DFT (r2SCAN) gives the carbon-carbon pair (C_Si–C_N) in beta-Si3N4 (charge 0, Cs symmetry, local vibrational mode: the 2nd highest of 3, mainly a stretch of N-C, in a phonon gap) (remark: its lab check passed, but had no case like this; may lie within the host's longitudinal optical band) a Δω_harm (¹²C→¹³C at both defect C atoms) of -7.1 1/cm and a ν_harm(¹⁵N) − ν_harm(¹⁴N) for substitution of one N at a distance of 1.55 Å from the defect C of -10.3 1/cm.